gaseous MoO2F, name: fluorodioxomolybdenum
functional: PBE0-D3(BJ)//ωB97X-D3(BJ)
remark: not checked against measurements
vertical ionization energy: 9.93 eV
adiabatic ionization energy: 9.60 eV
vertical electron affinity: 1.92 eV
adiabatic electron affinity: 2.15 eV
anion vertical detachment energy: 2.30 eV

gaseous PH2Cl, name: chlorophosphine
functional: PBE0-D3(BJ)//ωB97X-D3(BJ)
vertical ionization energy: 10.10 eV